- the gas-phase reaction Si(CH3)3(N(CH3)2) + SiH(NH2)3 → SiH(CH3)3 + Si(NH2)3(N(CH3)2), second reactant: a molecular model of a hydride on nitride; surface modeled: silicon nitride: r2SCAN-D4//ωB97X-D3(BJ) (remark: not checked against measurements) Δ_rH(298 K) -15.3 kJ/mol
- amorphous indium gallium zinc oxide with an atomic ratio of In:Ga:Zn = 10:1:1, In atom (bonded to 5 O and 1 H; to 5 O without the defect; 1.98 Å from the defect) at interstitial H (charge -1; as H on metal; nearest metals In at 1.9 Å, In at 2.0 Å, Ga at 2.8 Å, Ga at 3.0 Å and In at 3.1 Å): DFT-r2SCAN (remark: such values missed their lab check, which had only other elements; a learned potential made the glass; usually not the lowest form at this charge) ¹¹⁵In C_Q 169 MHz, EFG tensor asymmetry 0.75
- reaction Co(tmeda)(C2H5)Cl* → Co(tmeda)Cl* + C2H5* on Al/Co-terminated CoAl(110), tmeda: tetramethylethylenediamine: harmonic transition-state theory on r2SCAN+rVV10//rev-vdW-DF2 (remark: the same calculation in rev-vdW-DF2 missed its lab check on barriers; the energy of spin polarization is rev-vdW-DF2's; may be too high, as its change with spin is borrowed; a lower path, on which other bonds change too, may exist; no saddle, as the path falls straight to the products; the slab's lower magnetic state isn't used) log10 of the backward rate constant in site⁻¹ s⁻¹ at 300 °C and unit coverages -1.6
- clean Cu(111), ordered monolayer of the carboxylic acid C5H10O2 (R-COOH → RCOO* + ½ H2, R = butyl), grafting density 5.21 molecules/nm², 2 per simulation cell: rev-vdW-DF2 (remark: not checked against measurements) per-molecule reaction energy ΔE_r (from the uncoated surface and gaseous reactant, ΔE_r < 0 favorable) -0.85 eV, ΔE_rxn per unit area (vs uncoated surface + gas, negative if exothermic) -4.4 eV/nm², bare-substrate work function 5.07 eV
- chlorine adatom layer on the aluminum-terminated Al3Ta(110) surface, slab area 1.4 × 10⁻¹⁴ cm² per cell: RPBE//rev-vdW-DF2 (remark: not checked against measurements; lies above a mixture of thinner and denser layers in rev-vdW-DF2) mean reaction energy per adsorbate for forming the adlayer from Cl2(g), at 5.7 nm⁻² -1.97 eV
- gas-phase reaction CH2CHC(O)CHCHCCH → CHCCHCHCO + CH2CH: r2SCAN-D4//PBE0-D3(BJ) (remark: not checked against measurements) Δ_rH(298 K) 326.7 kJ/mol
- gas-phase reaction YCl3(NHMe2) → YCl3 + HNMe2: PBE0-D3(BJ) (remark: not checked against measurements) reaction enthalpy for bond cleavage at 298 K 160.2 kJ/mol, molar reaction entropy Δ_rS_m at 298 K and 1 bar 156 J/(mol K)
- silicon interstitial close to the SiO2/Si3N4 interface, 6.6 Å into the amorphous Si3N4 from interface 2, bonded to 4 N at charge +4, bonded to 1 H + 2 N + 1 Si at charge -2, Fermi level at the VBM of amorphous Si3N4, against Si: HISS (remark: one site in one model; includes a wider rearrangement of the stack; the defect moves or rebonds away from this site; not converged with the cell's size; not checked against measurements) formation energy of the defect with charge q = +4 -7.26 eV, formation energy of the defect with charge q = -2 7.83 eV